r2SCAN+rVV10//rev-vdW-DF2 predicts that the elementary step MoO₃* + * → MoO₂* + O* on Mo(110) (remark: this method puts whole depositions too far uphill) has a surface reaction energy ΔE, each adsorbate in its own cell of -0.90 eV.

rev-vdW-DF2//r2SCAN+rVV10 gives the reaction O-H* + HfCl4 → O-HfCl3* + HCl at a full inhibitor layer of butylphosphonic acid (bound by BuPO3H2 + OH* → PC4H10O3* + H2O; 4.7 per nm²), less one molecule per cell, on amorphous Ta₂O₅ with 4.7 OH per 100 Å² of surface (lateral cell area: 1.27 nm²) (remark: not checked against measurements; one patch of a glass that a learned potential made; the reference layer relaxed to a lower form; the slab has a lower form) a reaction energy from the separated reactants to the separated products of 0.58 eV.

rev-vdW-DF2 gives the elementary step CCHCH(O)CHCHC* + * → CCHCHC(O)CHC* + H* on Ru(101̄5) (remark: not checked against measurements) a surface reaction energy ΔE, each adsorbate in its own cell of -0.71 eV.

RPBE//r2SCAN+rVV10 gives the reaction Mo(NMe2)4 → Mo(NMe2)3* + NMe2* (Mo(NMe2)4 = tetrakis(dimethylamido)molybdenum) on bare W(110) slab (lateral cell area: 1.13 nm²) (remark: not checked against measurements; other bonds change too) an energy change of reaction from isolated reactants to adsorbed products of -1.64 eV.

rev-vdW-DF2 on r2SCAN+rVV10 geometries gives the reaction B-N + H2O → B-OH + H-N of one molecule with one B-N bond in amorphous SiBCN with 8% H (modelled as Si28B24N54C8H10) (at one 1.46 Å bond picked for a low transition state, with the attacked B bonded to 2 N and 1 C, and the leaving N to 1 B and 2 Si at angles of 109° and 114° to the bond) (remark: the same calculation in r2SCAN+rVV10 missed its lab check on reaction energies; the glass is a bond-switching model; this glass's gap and easiest reactions may be those of defects; the attacked bond doesn't fully break) an E(product) − E(empty glass) − E(free molecule) of -0.92 eV.

r2SCAN+rVV10 predicts that the etch step *Zn + *OH + HCl(g) → *Zn-Cl + H2O(g) (HCl turning OH into H2O, with its Cl going to Zn; once the site has reacted with 1 HCl) on bare a-InGaZnO₄ (lateral cell area of 1.16 nm²) (remark: not checked against measurements; one patch of a glass that a learned potential made) has a reaction energy from the separated reactants to the separated products of 0.42 eV.

r2SCAN+rVV10//rev-vdW-DF2 gives the reaction Ni(CH3N(CH3)CH2C(CH3)O)* → Ni* + CH3N(CH3)CH2C(CH3)O* on Ni-terminated δ-Ni2Si(100) (axes b < a < c) (remark: this method puts whole depositions too far uphill) a surface reaction energy ΔE, each adsorbate in its own cell of 0.12 eV.

optB88-vdW//r2SCAN+rVV10 predicts that the reaction O-H* + HfCl4 → O-HfCl3* + HCl on dried a-SiO₂ with strained, exposed Si sites and 1.4 free OH/nm² (lateral cell area: 1.45 nm²) (remark: not checked against measurements; one patch of a glass that a learned potential made; the slab has a lower form) has an energy change of reaction from isolated reactants to adsorbed products of -0.92 eV, a reaction energy from the separated reactants to the separated products of -0.47 eV and a by-product desorption energy of 0.45 eV.

optB88-vdW//rev-vdW-DF2 gives the reaction SiCl3N(CH3)2* → N(CH3)2* + SiCl3* on Si/Ti-terminated C54-TiSi2(131) (axes a < b < c) (remark: not checked against measurements) a surface reaction energy ΔE, each adsorbate in its own cell of -1.45 eV.

RPBE//rev-vdW-DF2 gives CH₃CH(CH₃)NC(CH₃)NC(CH₂)CH₃* → CH₃CH(CH₃)NC(CH₃)NC(CH)CH₃* + H* on Al/Ni-terminated NiAl(110) (remark: not checked against measurements) a surface reaction energy ΔE, each adsorbate in its own cell of -0.01 eV.

optB88-vdW//rev-vdW-DF2 gives the reaction BH* → B* + H* on Rh(211) (remark: not checked against measurements) a surface reaction energy ΔE, each adsorbate in its own cell of -0.30 eV.

optB88-vdW//r2SCAN+rVV10 predicts that the reaction Mo(PhEt)2 → Mo(PhEt)* + PhEt* (Mo(PhEt)2 = bis(ethylbenzene)molybdenum) at a full inhibitor layer of acetic acid (bound by AcOH → C2H3O2* + ½ H2; 5.6 per nm²), less one molecule per cell, on TiN (100), bare (lateral cell area: 1.78 nm²) (remark: not checked against measurements) has an energy change of reaction from isolated reactants to adsorbed products of -1.25 eV.

rev-vdW-DF2 gives C₂H₆* → C₂H₅* + H* on the Al-terminated RuAl(100) surface (remark: not checked against measurements) a surface reaction energy ΔE, each adsorbate in its own cell of 0.05 eV.

RPBE//r2SCAN+rVV10 predicts that the reaction SnH3* → SnH* + H2(g) (elimination from an adsorbed fragment; the group's H leaves with one of its own H atoms) at the two atoms of one dimer (Si-SnH3 and Si-H) on otherwise H-saturated Si(001)(2×1) (2.36 nm² slab cell) (remark: not checked against measurements; the surface rearranged as it relaxed) has a reaction energy ΔEr to the isolated products of 0.42 eV, an energy change of reaction up to the adsorbed products of 0.43 eV and a product desorption energy of -0.01 eV.

r2SCAN+rVV10 gives the reaction Hf(NMe2)4 → HfC8H24N4(H)* (in which the surface's O-H bond parts, with what it took from the surface in brackets; Hf(NMe2)4 = tetrakis(dimethylamido)hafnium) at a full inhibitor layer of acetylacetone (enol) (bound by Hacac + OH* → C5H7O2* + H2O; 3.3 per nm²), less one molecule per cell, on amorphous HfO₂ with 6.7 OH per 100 Å² of surface (lateral cell area: 1.19 nm²) (remark: not checked against measurements; one patch of a glass that a learned potential made) an energy change of reaction from isolated reactants to adsorbed products of -0.76 eV.

r2SCAN+rVV10//rev-vdW-DF2 gives CHCHCHO* + O* → CHCHCO* + OH* on Cu(111) (remark: not checked against measurements) a surface reaction energy ΔE, each adsorbate in its own cell of -0.07 eV.

r2SCAN+rVV10//rev-vdW-DF2 gives breakdown of SiH₃SiH₂ already adsorbed on nickel (111) into SiH₃* and SiH₂* (remark: not checked against measurements) a surface reaction energy ΔE, each adsorbate in its own cell of -1.36 eV.

optB88-vdW//rev-vdW-DF2 gives H atom transfer from adsorbed C₂H₂ to the Al-terminated θ-CuAl₂(001) surface, leaving CHC* (remark: not checked against measurements; the surface itself rearranges) a surface reaction energy ΔE, each adsorbate in its own cell of 0.78 eV.

rev-vdW-DF2 on r2SCAN+rVV10 geometries gives the reaction Zr-O + HF → Zr-F + H-O of one molecule with one Zr-O bond in Zr₂Al₂O₇ with an amorphous structure (attack at Zr in 8-fold O coordination, breaking a typical 2.28 Å bond to O, which has 2 Al and 2 Zr nearest neighbors and bond angles of 99°, 102° and 135° with that bond) (remark: the same calculation in r2SCAN+rVV10 missed its lab check on reaction energies; a learned potential made the glass; other bonds change too; the search is unsure in glasses with a metal; the molecule falls apart with no barrier; the attacked bond doesn't fully break) an E(product) − E(empty glass) − E(free molecule) of 0.65 eV.

r2SCAN+rVV10//rev-vdW-DF2 gives the surface reaction RhH(PF₃)₂(ads) + H(ads) → Rh(PF₃)₂(ads) + H₂(ads) on Al/Rh-terminated RhAl(110) (remark: this method puts whole depositions too far uphill) a surface reaction energy ΔE, each adsorbate in its own cell of 0.22 eV.

r2SCAN+rVV10//rev-vdW-DF2 predicts that the step in which adsorbed MoOCl₄ and adsorbed SiCl₃ react to give adsorbed MoOCl₃ and adsorbed SiCl₄ on Si-terminated tetragonal MoSi₂(112) (remark: this method puts whole depositions too far uphill; the surface itself rearranges) has a surface reaction energy ΔE, each adsorbate in its own cell of 0.05 eV.

r2SCAN+rVV10 gives the reaction Si-O + H2O → Si-OH + H-O of one molecule with one Si-O bond in low-k organosilicate glass (SiCOH) with a 1:3 CH3:Si ratio (Si₃₀C₁₀O₅₅H₃₀ supercell) (for one representative 1.6 Å Si–O bond, attacked Si coordinated by 4 O, leaving O by 2 Si, Si–O–Si angle 145°) (remark: this method missed its lab check on reaction energies; the glass is a bond-switching model) an E(product) − E(empty glass) − E(free molecule) of 0.25 eV.

r2SCAN+rVV10//rev-vdW-DF2 gives the reaction CCO* → CO* + C* on Ir(111) (remark: not checked against measurements) a surface reaction energy ΔE, each adsorbate in its own cell of -0.99 eV.

HSE06-D3(BJ)//r2SCAN+rVV10 gives the reaction O-H* + MoO2Cl2 → O-MoO2Cl* + HCl at a full inhibitor layer of ethanethiol (bound by EtSH + OH* → C2H5S* + H2O; 4.5 per nm²) on amorphous Al₂O₃ with 7.2 OH per 100 Å² of surface (lateral cell area: 1.11 nm²) (remark: not checked against measurements; one patch of a glass that a learned potential made; the separated products may be too high; the slab has a lower form) a reaction energy from the separated reactants to the separated products of -0.16 eV.